DFT results

tetragonal AsLaORh [P4/nmm]; vdW-DF-C09 (remark: doubtful: it includes the strain energy of another functional's geometry); energy of formation: -2.05 eV per atom
tetragonal O8PVY2 [I-4m2]; DFT (r2SCAN); energy of formation: -3.34 eV per atom
cubic LiO4Rb7 [P-43m]; hybrid DFT (HSE06); energy of formation: -0.85 eV per atom
monoclinic Al5As2Sb3 [Cm]; hybrid DFT (HSE06); energy of formation: -0.40 eV per atom